Calculated properties

| Formula | Space group | Method | Formation energy [eV per atom] |
|---|---|---|---|
| orthorhombic perovskite TbRhO₃ | - | DFT (r2SCAN) | -2.46 |
| Pt₅AgP | P4/mmm | DFT (r2SCAN) | -0.22 |
| NaMgMn₂O₄ | P1̄ | r²SCAN+U | -2.25 |
| Sr₈Mg | I4/mmm | DFT (r2SCAN) | 0.03 |
| MnFeAl | Pnma | DFT (r2SCAN) | -0.16 |
| ScVPt₆ | P4/mmm | DFT (r2SCAN) | -0.82 |
| Zn2Ga | Cmcm | DFT (r2SCAN) | 0.10 |
| Mg₄Rh₅Ir | P4/mmm | DFT (r2SCAN) | -0.30 |
| MgNi₂Ir | Cmmm | DFT (r2SCAN) | -0.11 |
| Sc₂CoAgC | P4/mmm | DFT (r2SCAN) | -0.40 |
| Nb₆MnCu | I4/mmm | DFT (r2SCAN) | 0.09 |
| Mg₄RuPtSi₂ | P6̄m2 | DFT (r2SCAN) | -0.54 |
| Ce₄FeO₁₀ | P2/c | r²SCAN+U | -3.17 |
| Pd₇Pt₃Cu₂ | P2/m | DFT (r2SCAN) | 0.01 |
| RbSnF₅ | C2/c | DFT (r2SCAN) | -2.86 |
| ordered CsSrSb₀.₅P₀.₅ | P4mm | r²SCAN+rVV10 | -0.95 |